MS0 run on Ga5P4Sb [R3m] finished: enthalpy of formation = -0.3 eV per atom
OFR2 run on NbTi2SiC4 [P3m1] finished: enthalpy of formation = -0.2 eV per atom
SevenNet-0 (machine-learned potential) run on YTl2BiSe4 [P2/m] finished: enthalpy of formation = -0.9 eV per atom
DFT-r2SCAN run on Zr2Zn3In [Pmm2] finished: enthalpy of formation = -0.4 eV per atom